Simulation summary

* YZr₂Pt₂Rh (space group I4mm): vdW-DF2 (remark: doubtful: the cell and its end members may not have kept one structure) energy relative to the composition-weighted average of YZr₂Rh₃ and YZr₂Pt₃ in their P4/mmm forms -0.559 meV per atom